Simulation summary

Crystal  Space group  Functional  Computed direct gap E_g^dir [eV]  Density [g/cm³]  Signed distance to the hull of all other phases (positive above) [meV atom⁻¹]  measured
O3SrTe  C2/m  hybrid DFT (HSE06)  4.14  4.62  6  O3SrTe (phase not stated): density = 4.82 g/cm³